{"compound": "NaCaSb", "space_group": "F-43m", "method": "LDA (VWN)", "calculated smallest direct gap [eV]": 1.724}
{"compound": "Cs2CdZnF6", "space_group": "Fm-3m", "method": "DD-RSH-CAM", "calculated band gap [eV]": 9.4}
{"compound": "CrPdFeNi3", "space_group": "R3m", "method": "PBEsol+DMFT", "remark": "not the ground state", "largest lasting moment of a d shell in the paramagnet [μB]": 4.136, "largest instantaneous moment of a d shell [μB]": 4.258}
{"compound": "Pd7Zn", "space_group": "I4/mmm", "method": "MS-B86bl", "formation energy [eV per atom]": -0.2}
{"compound": "nickel disilicide", "space_group": "Fm-3m", "system": "under biaxial strain of +2% in the (001) plane", "method": "DFT-r2SCAN", "resistivity at 300 K [μΩ cm]": 12, "experiment": "unstrained NiSi2 (Fm-3m): resistivity = 50 μΩ cm (approximate value, silicide formed at 750 C)"}
{"compound": "Sn4PbSi3", "space_group": "R3m", "method": "PET-OMat-S (machine-learned potential)", "formation energy [eV per atom]": 0.2}
{"compound": "NiPtAl2", "space_group": "P4/mmm", "system": "under uniaxial strain of +1.6% in the [001] direction, other dimensions fixed", "method": "DFT-r2SCAN", "lowest optical phonon at the zone centre (negative if imaginary) [cm⁻¹]": 98.31}
{"compound": "B4PAs2Sb", "space_group": "Pmm2", "method": "PET-OMat-S (machine-learned potential)", "volume [Å³ per atom]": 14}
{"compound": "Ti3Mo5", "space_group": "Cmmm", "method": "DFT-PBEsol", "calculated band gap [eV]": 0.0}
{"compound": "Ba3Ti2Te6", "space_group": "I4/mmm", "method": "DFT-PBEsol", "transverse speed of sound in a polycrystal [km/s]": 1.551, "elastic Debye temperature [K]": 159.1}
{"compound": "Au3Al2GaSe6", "space_group": "C2/m", "method": "rMS-RPBEl", "formation energy [eV per atom]": -0.4}
{"compound": "Sc2IrNi3", "space_group": "R-3m", "method": "DFT-PBEsol", "density of states within about 0.2 eV of the Fermi level [states/eV per atom]": 0.949, "shear modulus (Hill average) [GPa]": 73.53, "Young's modulus (Hill average) [GPa]": 194.2, "elastic constant C11 [GPa]": 279.7, "elastic constant C12 [GPa]": 133.4, "elastic constant C13 [GPa]": 121.9}
{"compound": "Pd4AgAu3", "space_group": "R-3m", "method": "EAM (force field)", "volume [Å³ per atom]": 16}
{"compound": "CoCu2Al", "space_group": "Pmmm", "method": "OFR2", "density of states within about 0.2 eV of the Fermi level [states/eV per atom]": 0.531, "mean Fermi velocity [10⁵ m/s]": 3.296}
{"compound": "NiCu3", "space_group": "Cmmm", "method": "TM", "density of states within about 0.2 eV of the Fermi level [states/eV per atom]": 0.533, "mean Fermi velocity [10⁵ m/s]": 4.656}
{"compound": "In4Bi3Sb", "space_group": "P-43m", "method": "PET-OMat-S (machine-learned potential)", "energy of mixing from InSb and InBi in the F-43m structure [meV/atom]": 0.897}
{"compound": "Zr3MoPt2Si3", "space_group": "Amm2", "method": "DFT-r2SCAN", "formation energy [eV per atom]": -1.1}
{"compound": "ordered Hg0.5Zn0.5S0.25Se0.75", "space_group": "R3m", "method": "MACE-MPA-0 (machine-learned potential)", "remark": "without LO-TO splitting", "highest zone-center phonon frequency [cm⁻¹]": 260}
{"compound": "TaV3Si2C2", "space_group": "P3m1", "method": "DFT-PBEsol", "resistivity at 300 K [μΩ cm]": 28}
{"compound": "Y3Ru2Pt", "space_group": "P4/mmm", "method": "r²SCAN+rVV10", "formation energy [eV per atom]": -0.7}
{"compound": "ordered Sc0.5In0.25Al0.25N", "space_group": "Pm", "system": "ε_[010] = -1%, uniaxial", "method": "MACE-MPA-0 (machine-learned potential)", "volume [Å³ per atom]": 14}
{"compound": "Na3TaS2Se2", "space_group": "Fmm2", "method": "PET-OMAD-S (machine-learned potential)", "bulk modulus [GPa]": 24}
{"compound": "ordered Cd0.5Zn0.5S0.5Se0.5", "space_group": "Pm", "method": "r²SCAN+D3(BJ)", "formation energy [eV per atom]": -0.8}
{"compound": "Cs2K2OAt2", "space_group": "I4/mmm", "method": "DFT-HSE06", "calculated band gap [eV]": 2.3}